| formula | symmetry | method | reflectance (450 nm) [%] | reflectance (550 nm) [%] | reflectance (633 nm) [%] | reflectance (650 nm) [%] |
|---|---|---|---|---|---|---|
| Ti2Zn2C | R-3m, rhombohedral | DFT (r2SCAN) | 53 | 62 | 64 | 65 |
| Zr3Cu2Ga4 | C2/m, monoclinic | DFT (r2SCAN) | 42 | 47 | 47 | 48 |
| Y3PtZn3Si2 | P-62m, hexagonal | DFT (r2SCAN) | 47 | 47 | 49 | 48 |
| CuZn15 | P-6m2 | DFT (r2SCAN) | 82 | 77 | 75 | 74 |
| Y4PdAl3 | P4/mmm, tetragonal | DFT (r2SCAN) | 55 | 59 | 61 | 61 |
| NbPd12Al3 | P4/mmm, tetragonal | DFT (r2SCAN) | 58 | 64 | 64 | 64 |
| La4SnSeS2 | P2/m | r²SCAN+rVV10 | 29 | 30 | 35 | 36 |
| Ca3Pd3Zn | Cmcm, orthorhombic | DFT (r2SCAN) | 42 | 51 | 59 | 61 |